First-principles data

Calculations on Mg2NiAu4 (I4/mmm, no. 139) with r2SCAN meta-GGA yield a nearest-neighbour bond length d(Mg–Au) of 2.77 angstrom and a nearest-neighbour bond length d(Ni–Au) of 2.77 angstrom.